Formula & Symmetry & Case & Theory & Remark & Result \\
\hline
intermetallic Sc5Rh6Ga & Immm & - & r²SCAN & - & average DOS within approximately ±0.4 eV of the Fermi level 0.310 states/eV per atom \\
Ga2S2Te & I41md & P at the S position, 1 in 12 & HSE & doubtful & theoretical widest gap in the density of states around E_F 2.550 eV; total magnetic moment per cell 0.000 μ_B; largest atomic spin magnetic moment 0.001 μ_B \\
ZnS (zinc sulfide) & P3m1 & Ge at the Zn position (site 1 of 8), 1 in 24 & r2SCAN+rVV10 & - & substitution energy E_sub 2.76 eV \\
AlB2-type NbB2 & P6/mmm & - & HSE & - & average DOS within approximately ±0.4 eV of the Fermi level 0.298 states/eV per atom \\
YRu3AlSn & P-6m2 & Ga substituting for Al, 1 in 6 & r²SCAN & - & substitution energy E_sub 0.22 eV \\
CdSnS2 & P63mc & (11-20) surface, 4.0 Å film & HISS & doubtful: it includes the strain energy of another functional's geometry & surface energy σ 0.18 J m⁻² \\
TeAsI & P21/m & freestanding sheet, 1 layer & rMS-RPBEl & - & theoretical band gap E_g 1.26 eV \\
M-TaYO4 & C2/c & Br at the O position (3-fold site), 1 in 16 & r²SCAN & doubtful: differences from other cells or methods may come from unequal k-meshes, smearings or other settings & largest atomic spin magnetic moment 0.255 μ_B \\
CaRu2C2 (calcium ruthenium carbide) & I4/mmm & (100)-oriented surface, 7.5 Å film & r2SCAN+SOC & - & WF 4.44 eV \\
Au8Ga2Sb & P-1 & neutral Ga-on-Au antisite (11-fold site), 33-atom cell, from the pure elements & r²SCAN & - & defect formation energy 0.10 eV \\
Ti3SnC (titanium tin carbide) & Pm-3m & - & HSEsol & - & volume 14.6 Å³ per atom \\
TiSi (titanium silicide) & Cmmm & (100)-oriented surface, 5.4 Å film & v2-sregTM & - & WF 3.96 eV \\
intermetallic MnFeSn4(100) & I422 & 12.9 Å film & LDA & doubtful: it includes the strain energy of another functional's geometry & surface energy σ 1.34 J m⁻² \\
Mg2Si & Pnma & Ge substituting for Si, 1 in 16 & HSE & - & average DOS within approximately ±0.4 eV of the Fermi level 0.139 states/eV per atom \\
SrNiGe3 & I4mm & Fe substituting for Ni, 1 in 5 & r²SCAN & - & unit-cell edge length a 4.362 Å; c lattice constant 9.982 Å; mean dopant-site bond length (CN = 5) 2.336 Å; change in average atomic volume -0.025 % \\
Ca2Ru2O7 (calcium ruthenium oxide) & Fd-3m & Os at the Ru position, 1 in 8 & GGA-PBEsol & doubtful: two programs disagree under PBEsol & total magnetic moment per cell 0.438 μ_B; largest atomic spin magnetic moment 0.672 μ_B \\